We ran DD-PBE0 on HSE06 geometries on a defect pair of oxygen substituting for nitrogen and magnesium substituting for aluminum in aluminum nitride (AlN) (charge +1, spin 1/2, about Cs symmetry, nucleus: N with 3 Al at 1.91 Å and 1 Mg at 2.21 Å, with the most spin) and found that its isotropic ¹⁴N hyperfine coupling a is 14.9 MHz, its axial ¹⁴N hyperfine coupling b (A∥ = a + 2b) is 29.4 MHz, its quadrupole coupling eQVzz/h of ¹⁴N is 5.02 MHz and its net spin on the atom (in its Voronoi cell) is 0.620 electrons.
We ran PBEsol on HSE06 geometries on cobalt substituting for boron in cubic boron nitride (charge +1, spin 1/2, about Cs symmetry, nucleus: N with 3 B at 1.56 to 1.57 Å and 1 Co at 1.75 Å, 1.75 Å from the atom with the most spin, mean of 2 alike) and found that its isotropic ¹⁴N hyperfine coupling a is -1.25 MHz, its axial ¹⁴N hyperfine coupling b (A∥ = a + 2b) is -1.22 MHz, its quadrupole coupling eQVzz/h of ¹⁴N is 1.76 MHz and its net spin on the atom (in its Voronoi cell) is 0.002 electrons.